## a single W adatom on W(110) with Bi in a quarter of its top layer
r2SCAN+rVV10 results
remark: the adatom is metastable, as it's lower once it enters or rearranges the surface; the added element's arrangement is assumed
shortest distance to an W atom at the most stable adsorption site: 2.46 Å
height above the topmost atom of the clean surface at the most stable adsorption site: 0.70 Å
Bader charge at the most stable site: -0.21 e
absolute Hirshfeld spin moment of the adatom at its most stable site: 0.00 Bohr magnetons